1. antimony(V) chloride (SbCl$_5$) (#194): r2SCAN+rVV10 mean Sb Bader volume 14.3 Å³, mean Cl Bader volume 33.4 Å³
2. Cd1 Fr1 Na1 Se2 (#119): r2SCAN+rVV10 mean Fr Bader volume 43.0 Å³, mean Na Bader volume 8.8 Å³, mean Cd Bader volume 23.1 Å³, mean Se Bader volume 39.3 Å³
3. La2Mg16Zn (R3m): r2SCAN mean La Bader volume 30.5 Å³, mean Mg Bader volume 14.8 Å³, mean Zn Bader volume 36.6 Å³
4. Co1 Ga1 In4 Y1 (#123): r2SCAN mean Y Bader volume 16.3 Å³, mean Co Bader volume 15.4 Å³, mean In Bader volume 23.0 Å³, mean Ga Bader volume 23.5 Å³
5. Ga4 In1 Pt1 (#11): r2SCAN mean Pt Bader volume 22.4 Å³, mean In Bader volume 20.3 Å³, mean Ga Bader volume 17.0 Å³
6. F4 Pd1 Sr1 (#70): r2SCAN mean Sr Bader volume 16.5 Å³, mean Pd Bader volume 16.4 Å³, mean F Bader volume 14.4 Å³
7. Br12 Hg1 Ni5 (#12): r2SCAN+U+rVV10 mean Hg Bader volume 19.8 Å³, mean Ni Bader volume 11.2 Å³, mean Br Bader volume 30.6 Å³
8. Rh4 Sr3 Zn2 (#12): r2SCAN mean Sr Bader volume 20.0 Å³, mean Rh Bader volume 25.4 Å³, mean Zn Bader volume 18.8 Å³
9. C$_{10}$H$_{18}$Cl$_2$N$_2$O$_4$Zn (#15): r2SCAN+rVV10 mean N Bader volume 10.1 Å³, mean H Bader volume 5.6 Å³, mean Zn Bader volume 11.5 Å³, mean C Bader volume 7.6 Å³, mean O Bader volume 17.1 Å³, mean Cl Bader volume 32.6 Å³
10. Sr2NiGe (R3m): r2SCAN+rVV10 mean Sr Bader volume 35.7 Å³, mean Ni Bader volume 22.6 Å³, mean Ge Bader volume 30.3 Å³
11. Ba3Ga(BO3)3 (R-3): r2SCAN mean Ba Bader volume 23.0 Å³, mean Ga Bader volume 7.1 Å³, mean B Bader volume 1.5 Å³, mean O Bader volume 14.4 Å³
12. ZrFe2CP (Cmcm): r2SCAN mean Zr Bader volume 12.4 Å³, mean Fe Bader volume 10.3 Å³, mean C Bader volume 11.9 Å³, mean P Bader volume 15.7 Å³